{"compound": "gaseous NHBr⁺", "system": "triplet, cation of: bromohydridonitrogen", "method": "ωB97X-D3(BJ)", "remark": "a ground state's spin is unsure", "N-H distance [Å]": 1.031, "N-Br distance [Å]": 1.670, "Br-N-H angle [degrees]": 135}